r2SCAN with half a core hole predicts that an O atom (neighbours In at 2.06 Å (which has 6 O), In at 2.07 Å (5 O), In at 2.14 Å (5 O)) in amorphous In-Ga-Zn oxide (In:Ga:Zn = 3:1:1) (defect-free, quenched sample 6, 1 eV broadening, energy scale calibrated to ZnO's measured peak) (remark: not checked against measurements; a learned potential made the glass) has an O K-edge absorption cross section at the 1st of 3 peaks of 1.17 Mb, an O K-edge XAS peak cross-section (peak 2 of 3) of 0.59 Mb and a photoabsorption cross-section σ at the 3rd of 3 O K-edge peaks of 0.66 Mb.
LAK with a full core hole on r2SCAN geometries predicts that an O atom (neighbours In at 2.01 Å (which has 4 O), In at 2.07 Å (6 O), In at 2.14 Å (5 O)) in amorphous In-Zn oxide (In:Zn = 2:1) (defect-free, quenched sample 2, 1 eV broadening, energy scale calibrated to ZnO's measured peak) (remark: not checked against measurements; a learned potential made the glass) has an O K-edge absorption cross section at the 1st of 4 peaks of 0.82 Mb, an O K-edge XAS peak cross-section (peak 2 of 4) of 0.71 Mb, a photoabsorption cross-section σ at the 3rd of 4 O K-edge peaks of 0.61 Mb and a σ_abs at the 4th of 4 O K-edge maxima of 0.59 Mb.
r2SCAN with a full core hole predicts that an O atom (neighbours Ga at 1.76 Å (which has 4 O), Ga at 1.78 Å (4 O)) in Ga₂O₃ in the amorphous state (melt-quench model no. 5, without defects, 1 eV smearing, energy calibration from the experimental ZnO peak position) (remark: not checked against measurements; a learned potential made the glass) has an O K-edge absorption cross section at the 1st of 2 peaks of 0.95 Mb and an O K-edge XAS peak cross-section (peak 2 of 2) of 0.50 Mb.
r2SCAN with a full core hole gives an O atom (neighbours Ga at 1.99 Å (which has 5 O), Ga at 2.02 Å (5 O), Zn at 2.12 Å (4 O), In at 2.25 Å (6 O)) in amorphous indium gallium zinc oxide with an atomic ratio of In:Ga:Zn = 3:1:2 (melt-quench model no. 7, without defects, 1 eV smearing, energy calibration from the experimental ZnO peak position) (remark: not checked against measurements; a learned potential made the glass) an O K-edge absorption cross section at the 1st of 3 peaks of 1.11 Mb, an O K-edge XAS peak cross-section (peak 2 of 3) of 0.65 Mb and a photoabsorption cross-section σ at the 3rd of 3 O K-edge peaks of 0.49 Mb.